Simulation summary

Formula & System & Functional & Remark & Result \\
\hline
clean GaP(001)-2×4 with mixed dimers & reaction AsH2C(CH3)3(g) → AsHC(CH3)3* + H* (dissociative adsorption; AsHC(CH3)3 goes to the Ga atom and H to the P atom) at the two atoms of one dimer (bare Ga and bare P), 2.36 nm² cell & rev-vdW-DF2//r2SCAN+rVV10 & r2SCAN+rVV10 missed its lab check on barriers & intrinsic activation energy (adsorbed state to transition state) 0.83 eV; ΔE$_{TS}$ (vs. separated reactants) 0.08 eV; reverse activation energy 1.10 eV \\
SiO$_2$ (amorphous, surface OH: 4.1 nm⁻²) & band of the bend of OH bonded to Si (the higher in wavenumber of 2 such; one mode per cell) at the reacting site before the step O-H* + O-Ru(EtCp)* → (O)2Ru* + EtCpH (earlier: Ru(EtCp)(dmpd) binds at O-H and loses dmpd as Hdmpd; dmpd = 2,4-dimethylpentadienyl), cell area 1.5 nm² & DFT-PBEsol & not checked against measurements; one small patch, and a learned potential made the glass; rough, from few k-points & in-plane infrared intensity I$_x$ + I$_y$ per cell 4.5 km/mol \\